gallium (Im-3m)
functional: PBE+D3
density of states within about 0.2 eV of the Fermi energy: 0.407 states/eV per atom
energy per atom referenced to the Cmce structure: 30.87 meV atom⁻¹